DFT results

In3Al2Sb5 (space group I-4m2), (100) surface, 9.0 Å film; HSE06; ionization energy 4.99 eV